DFT results

According to r2SCAN, ZrNi2ZnAl4 in I4/mmm has a resistivity times mean free path along worst axis of 23.9 ×10⁻¹⁶ Ω m².
At the r2SCAN level, monoclinic SnGaCa4 in #15 shows a resistivity times mean free path along worst axis of 99.0 ×10⁻¹⁶ Ω m².
According to r2SCAN, triclinic InAg3Cu in #2 has a resistivity times mean free path along worst axis of 12.6 ×10⁻¹⁶ Ω m².
At the r2SCAN level, Pt4Cu4Au5 in I4/m shows a resistivity times mean free path along worst axis of 15.0 ×10⁻¹⁶ Ω m².
At the r2SCAN level, tetragonal Sn3IrLa in #107 shows a resistivity times mean free path along worst axis of 31.7 ×10⁻¹⁶ Ω m².
At the r2SCAN level, orthorhombic PtNi3Y4 in #25 shows a resistivity times mean free path along worst axis of 31.0 ×10⁻¹⁶ Ω m².
According to r2SCAN, tetragonal PtWZr2 in #123 has a resistivity times mean free path along worst axis of 19.6 ×10⁻¹⁶ Ω m².
According to r2SCAN, orthorhombic In4IrSr in #51 has a resistivity times mean free path along worst axis of 44.4 ×10⁻¹⁶ Ω m².